crystal, space group, case, functional, result
ZnGePAs, R3m, +2% biaxial strain in the (0001) plane, vdW-DF-cx, density of states within about 0.2 eV of the Fermi energy 0.230 states/eV per atom; ⟨v_F⟩ 4.162 10⁵ m/s
Ti2ZrHfN4, Cmmm, +1.5% biaxial strain in the (001) plane, r2SCAN, density of states within about 0.2 eV of the Fermi energy 0.437 states/eV per atom; energy relative to the unstrained structure 8.169 meV atom⁻¹; average of the two in-plane principal stresses (tension taken as positive) 8.101 GPa